Computed values

Within MACE-MPA-0 (machine-learned potential), the (11-20) surface of Mg3ZnO4 (space group P3m1) (8.0 Å film) is found to have a γ_surf of 1.25 J/m2.

The (10-10) facet of Al₃Pt₂ (space group P-3m1, No. 164) (3.6-Å-thick slab) was studied in r²SCAN+D3(BJ)-ATM, where its electronic density of states near the Fermi level (within about 0.2 eV) equals 0.487 states/eV per atom.